Simulation summary

Formula & System & Method & Remark & Result \\
\hline
C2 on Ir(211) & - & r2SCAN+rVV10//rev-vdW-DF2 & the same calculation in rev-vdW-DF2 missed its lab check & ΔE_form (ref. CH4(g) and H2(g)) 2.59 eV \\
wurtzite-type AlN containing Zr at 6.25% of cation sites and charge-balancing cation vacancies at 2.08% of cation sites & (0001) film, 0% epitaxial strain, one Al44Zr3N48 SQS supercell & PBEsol & not checked against measurements & low-frequency dielectric constant for E ⊥ c, clamped cell 8.88; static k value along c at fixed strain 12.58 \\
bare Cu(111) & HfCl4 adsorbed on a full inhibitor layer of ethanethiol (bound by EtSH → C2H5S* + ½ H2; 6.1 per nm²), 1.48 nm² cell & r2SCAN+rVV10 & not checked against measurements & adsorption energy for molecular (undissociated) adsorption, negative if favourable -0.32 eV \\
P42/nmc HfO2 containing 3.12% uncompensated V_O per O site & epitaxially matched to polar-phase (111) at -2% in-plane biaxial strain, oriented to minimize its own energy, Hf32O62 cell & r2SCAN+rVV10 & the tetragonal cell is distorted, and is tetragonal only on average & effective coordination of Hf atoms 6.1; d_mean(Hf), bond length 2.120 Å; effective coordination of O atoms 3.2; d_mean(O), bond length 2.123 Å \\
the reaction Ru(tmm)(CO)3* → Ru(tmm)(CO)2* + CO* on Ru(0001) precovered with 10.1 O per nm² & 1.59 nm² cell, tmm: trimethylenemethane & RPBE//rev-vdW-DF2 & the reactant is unbound in this method, so this means little & activation energy from the adsorbed reactant 0.35 eV \\
5-layer stack of WSe2 in AbA BaB CbC BcB CbC stacking & bottom-up stacking notation, uppercase anions & LDA & not checked against measurements; the LDA lacks long-range dispersion & interlayer adhesion energy per interface 13.18 meV Å⁻² \\
Si(100)-2×1:H, with a single H on every dimer atom & reaction Si3H8 → SiH(SiH3)2* + H* (opening one of the surface's Si-Si bonds), 10 Pa gas pressure, 1.18 nm² cell & transition-state theory on rev-vdW-DF2//r2SCAN+rVV10 & this method missed its lab check on sticking probabilities; with estimated vibrations & log10[k(250 °C)/s⁻¹] for the adsorbed precursor state reacting -7.3 \\
melt-quenched amorphous InGaZnO4 (quench rate 3 K/ps) & O atom (bonded to 2 In and 1 Zn at 1.93 to 2.06 Å), pristine, quenched model 1 & HSE06 on r2SCAN geometries & such values missed their lab check; a learned potential made the glass & NQCC C_Q for ¹⁷O 5.28 MHz \\
peroxide state of self-trapped holes (charge +2) in amorphous Ga-Zn oxide with cation ratio Ga:Zn = 1:1 & on atoms up to a few Å from a valence-band-edge O atom initially bound to Zn (1.89 Å), Zn (1.90 Å) and Zn (1.91 Å) & HSE06 & a learned potential made the glass; not checked against measurements, and a related check on crystals missed; one site in one model & Ec − ε(2+/0) 2.42 eV; ε(2+/0) − Ev 0.43 eV \\
a-InZnO (In:Zn = 1:5) & O atom (bonded to 2 In and 2 Zn; 2.71 Å from the defect) at interstitial H (charge -1; as a hydroxyl; nearest metals Zn at 2.3 Å, Zn at 2.4 Å, Zn at 2.4 Å, Zn at 2.5 Å and In at 2.8 Å) & r²SCAN & not checked against measurements; a learned potential made the glass; it may ionize in a larger cell; metals trap two of the electrons, and in HSE06 such forms are almost never as stable as charge +1; without the cell's charged background, about 0.2 eV higher per unit of positive charge; with the core hole its sign may differ & initial-state oxygen 1s core-electron binding energy minus its mean value in the film without defects 0.02 eV; initial-state O 1s core-level binding energy shift relative to the same atom in the defect-free structure -0.17 eV \\
Nb & vacancy-assisted diffusion of substitutional Mo on Nb sites, path: the lowest for long-range travel & RPBE & an unconfirmed saddle & migration barrier 1.11 eV \\
gas-phase reaction ZrF4(OMe2) → ZrF4 + Me2O & - & a collision-limit estimate on PBE0-D3(BJ) & not checked against measurements & upper bound on log10(k∞/s⁻¹) at 200 °C 9.2; upper bound on log10(k∞/s⁻¹) at 300 °C 10.6; upper bound on log10(k∞/s⁻¹) at 400 °C 11.6 \\
InAs & S dopant on an As site (S_As), defects of charge +1 at 1 × 10²⁰ cm⁻³, no scattering by free electrons or holes & PBEsol (partly with r2SCAN force constants) + T-matrix and Boltzmann transport & the same calculation in r2SCAN missed its lab check on dopants that give free carriers; the defect's scattering is probably a little low; the host's gap nearly or wholly closes in this functional & average phonon-defect relaxation rate 1/τ at 0.5 THz, force-constant change only 0.0056 ns⁻¹; average phonon-defect relaxation rate 1/τ at 1 THz, force-constant change only 0.62 ns⁻¹; average phonon-defect relaxation rate 1/τ at 1.5 THz, force-constant change only 20 ns⁻¹; average phonon-defect relaxation rate 1/τ at 2 THz, force-constant change only 12 ns⁻¹ \\
gas-phase dissociative electron attachment e⁻ + Ge(CH2Ph)Cl3 → Ge(CH2Ph)Cl2⁻ + Cl & - & PBE0-D3(BJ)//ωB97X-D3(BJ) & not checked against measurements & 0 K thermochemical threshold energy 0.92 eV \\
near-interface Si dangling bond with three N back-bonds at Si3N4 on both polar faces of Al0.25Ga0.75N & 5.1 Å into the amorphous Si3N4 from interface 2, the N face, (000-1), of Al0.25Ga0.75N against Si3N4, total charge 0, reaction: Si-H + HF → Si-F + H2 & RPBE & one path at one site in one model; not checked against measurements & Ea,fwd 1.57 eV; reverse reaction barrier 0.59 eV; energy difference between final and initial states, E_f − Ei 0.98 eV \\
surface reaction CCN(a) → C2(a) + N(a) over Mo3Si(110) & - & non-spin-polarized r2SCAN+rVV10//rev-vdW-DF2 in VASP & the same calculation in rev-vdW-DF2 missed its lab check; these minima needn't be the lowest & forward activation energy from the local minimum immediately preceding the transition state 0.862 eV; Ea,rev from the local minimum directly following the TS 1.306 eV \\